{"compound": "La₂Hg", "space_group": "P6₃/mmc, no. 194", "method": "PBEsol", "energy of formation [eV per atom]": -0.35}
{"compound": "RuPdGeSi", "space_group": "Pmn21", "method": "PBEsol", "energy of formation [eV per atom]": -0.55}
{"compound": "Pb₃ZrSn₂O₉", "space_group": "Cmmm, no. 65", "method": "PBEsol", "energy of formation [eV per atom]": -1.83}
{"compound": "NiSnO3", "space_group": "R-3", "method": "PBE+U", "energy of formation [eV per atom]": -1.73}
{"compound": "LaFeAl₂O₆", "space_group": "I4̄2m, no. 121", "method": "PBEsol", "remark": "not the ground state", "energy of formation [eV per atom]": -2.60}
{"compound": "SrCdAsF", "space_group": "P4/nmm", "method": "SevenNet-l3i5 (machine-learned potential)", "energy of formation [eV per atom]": -1.87}
{"compound": "SrPbZr2S6", "space_group": "Pmm2", "method": "r2SCAN", "energy of formation [eV per atom]": -1.62}
{"compound": "SiCO₄", "space_group": "Cmmm, no. 65", "method": "PBE+D3(BJ)", "remark": "doubtful: it includes the strain energy of another functional's geometry", "energy of formation [eV per atom]": -0.94}